Calculated properties

| compound | space group | system | method | largest local d moment surviving at long times in the paramagnet [μ_B] | largest instantaneous d-electron local moment [μ_B] |
|---|---|---|---|---|---|
| (001)-oriented orthorhombic NiTi2O5 surface | Cmcm, No. 63 | 9.8 Å thin film | PBEsol+DMFT | 1.867 | 1.910 |
| tetragonal TaFePt14 | P4/mmm, No. 123 | neutral V(Pt) (site 1 of 5), periodic cell with 32 atoms | PBEsol+DMFT | 2.955 | 3.079 |